Ag2CuF4 (Cmce), +1% biaxial strain in the (001) plane by DFT-HSE06 → theoretical band gap 2.64 eV
corundum-type Mg4Ta2O9, +1.5% biaxial strain parallel to (0001) by HSE06+BSE → E_b (lowest direct exciton) 0.989 eV, first bright exciton energy E_X 5.016 eV, n(589 nm) with excitonic effects 1.998